{"compound": "HfZrO4", "space_group": "Pc", "system": "Ag on Hf's site, polar orthorhombic phase, Hf and Zr in alternate (001) planes, charge 0, spin 1/2, about C1 symmetry, nucleus: Zr with 7 O at 2.09 to 2.26 Å, 2.09 Å from the atom with the most spin", "method": "HSE06", "remark": "hardly checked against measurements for such a metal; the isotropic part is numerically unsure by about 3 MHz; the isotropic part lacks core polarization", "smallest-magnitude principal value of the ⁹¹Zr hyperfine tensor [MHz]": 7.25, "⁹¹Zr hyperfine interaction tensor eigenvalue of second-largest magnitude [MHz]": 9.17, "largest-magnitude principal value of the ⁹¹Zr hyperfine tensor [MHz]": 10.2}
{"compound": "O4SiZr", "space_group": "I4_1/amd, tetragonal", "system": "F atom occupying an O lattice site, charge 0, spin 1/2, about Cs symmetry, nucleus: Zr with 7 O at 2.06 to 2.28 Å and 1 F at 2.28 Å, 3.91 Å from the atom with the most spin", "method": "HSE06", "remark": "hardly checked against measurements for such a metal; this charge is never the stable one; much of the isotropic part may be the PAW potential's error; the isotropic part is numerically unsure by about 3 MHz; the orbital term is left out, and may be large; the isotropic part lacks core polarization", "smallest-magnitude principal value of the ⁹¹Zr hyperfine tensor [MHz]": 6.18, "⁹¹Zr hyperfine interaction tensor eigenvalue of second-largest magnitude [MHz]": 7.33, "largest-magnitude principal value of the ⁹¹Zr hyperfine tensor [MHz]": 10.5}
{"compound": "monoclinic O2Zr", "system": "N–F complex (N_O–F_O), charge +1, spin 1/2, on the O site with 3 Zr at a mean 2.09 Å and the O site with 3 Zr at a mean 2.09 Å, about C1 symmetry, nucleus: Zr with 5 O at 2.04 to 2.23 Å, 1 F at 2.20 Å and 1 N at 2.20 Å, 2.2 Å from the atom with the most spin", "method": "HSE06", "remark": "this charge is never the stable one; the isotropic part is numerically unsure by about 3 MHz; the isotropic part lacks core polarization", "smallest-magnitude principal value of the ⁹¹Zr hyperfine tensor [MHz]": 10.0, "⁹¹Zr hyperfine interaction tensor eigenvalue of second-largest magnitude [MHz]": 10.6, "largest-magnitude principal value of the ⁹¹Zr hyperfine tensor [MHz]": 12.0}
{"compound": "diamond (C)", "system": "substitutional Zr, charge +1, spin 1/2, about Cs symmetry, nucleus: Zr with 12 C at 1.90 to 2.65 Å, part of the defect, 1.9 Å from the atom with the most spin", "method": "HSE06", "remark": "the isotropic part is numerically unsure by about 3 MHz; the isotropic part lacks core polarization", "smallest-magnitude principal value of the ⁹¹Zr hyperfine tensor [MHz]": -34.7, "⁹¹Zr hyperfine interaction tensor eigenvalue of second-largest magnitude [MHz]": 46.6, "largest-magnitude principal value of the ⁹¹Zr hyperfine tensor [MHz]": 72.4}